{"compound": "Ge₄Te₃Se₄", "space_group": "P1̄", "method": "r2SCAN+rVV10", "shear modulus of elasticity [GPa]": 13, "elastic modulus [GPa]": 32}
{"compound": "MnGa3Nb11WO36", "space_group": "P1", "method": "r2SCAN", "shear modulus of elasticity [GPa]": 52, "elastic modulus [GPa]": 130}
{"compound": "W₅Si₃", "space_group": "P4/nmm", "method": "r2SCAN", "shear modulus of elasticity [GPa]": 175, "elastic modulus [GPa]": 433}
{"compound": "Bi₂CoIrSe₂", "space_group": "P2₁", "method": "r2SCAN+rVV10", "shear modulus of elasticity [GPa]": 75, "elastic modulus [GPa]": 185}
{"compound": "Rb₂ZnTe₂", "space_group": "P4₂/mcm", "method": "r2SCAN+rVV10", "shear modulus of elasticity [GPa]": 8, "elastic modulus [GPa]": 21}
{"compound": "CsSc₂Zr₂N₅", "space_group": "P6₃/mmc", "method": "r2SCAN", "shear modulus of elasticity [GPa]": 90, "elastic modulus [GPa]": 227}
{"compound": "NaBeAsO₄", "space_group": "I4̄", "method": "r2SCAN", "shear modulus of elasticity [GPa]": 41, "elastic modulus [GPa]": 102}
{"compound": "AuAl", "space_group": "P2₁/c", "method": "r2SCAN", "shear modulus of elasticity [GPa]": 25, "elastic modulus [GPa]": 70}
{"compound": "Ge₉Sb₂", "space_group": "Pmma", "method": "r2SCAN", "shear modulus of elasticity [GPa]": 30, "elastic modulus [GPa]": 76}
{"compound": "L12 Pt₃Cu", "method": "r2SCAN", "shear modulus of elasticity [GPa]": 77, "elastic modulus [GPa]": 209}
{"compound": "Ti₃W₂C₄N", "space_group": "R3̄m", "method": "r2SCAN", "shear modulus of elasticity [GPa]": 209, "elastic modulus [GPa]": 517}
{"compound": "Zn7HfTaO4N5", "space_group": "Cc", "method": "r2SCAN", "shear modulus of elasticity [GPa]": 48, "elastic modulus [GPa]": 129}